Calculated properties

PBEsol predicts that MgZnC (space group F-43m) has a median energy of the optical transitions of 4.388 eV.
HSE06+BSE predicts that SrAsH (space group R3m) ((0001) biaxial strain, ε = -1.5%) has a median energy of the optical transitions of 3.921 eV.
revTPSS gives pseudobrookite-type Ga2TiO5 a median energy of the optical transitions of 7.035 eV.
TASK gives Rb4Te3Se (space group Pm) (cell parameters taken from Cs4Te3Se) a median energy of the optical transitions of 7.010 eV.
DSH gives LiAlSe2 (space group Cm) a median energy of the optical transitions of 7.620 eV.
HSE06+BSE gives BiPO4 (space group I4_1/amd) a median energy of the optical transitions of 7.977 eV.
PBEsol predicts that CaTiPb2O6 (space group F-43m) has a median energy of the optical transitions of 5.295 eV.
r²SCAN gives Ti4Co3IrP4 (space group P-43m) a median energy of the optical transitions of 3.658 eV.
r²SCAN gives PbTe (space group P6_3/mmc) (ε_[0001] = -2%, uniaxial) a median energy of the optical transitions of 2.669 eV, an energy relative to the unstrained cell of 2.197 meV/atom and a uniaxial stress, positive in tension of -0.982 GPa.
r2SCAN+D3(BJ) gives alpha-CO (ε_[001] = -2.4%, uniaxial) a median energy of the optical transitions of 10.91 eV and a uniaxial stress, positive in tension of -0.045 GPa.
HSE06 predicts that M'-LuTaO4 (space group P2/c) (remark: doubtful: the result may have an error that comes from the set-up or the analysis) has a median energy of the optical transitions of 10.63 eV.
r²SCAN predicts that MgP2O6 (space group C2/m) has a median energy of the optical transitions of 13.22 eV.
AM05 gives KNbO3 (space group Pm-3m) a median energy of the optical transitions of 4.584 eV.
TASK gives Rb3CoH6 (space group Fm-3m) (+2.4% biaxial strain in the (111) plane, other dimensions held) a median energy of the optical transitions of 9.098 eV.
G0W0+BSE gives Na3SF (space group Pm-3m) a median energy of the optical transitions of 7.388 eV.
r2SCAN+D3(BJ) predicts that C2H3CuClN (space group P2_1/m) has a median energy of the optical transitions of 8.548 eV.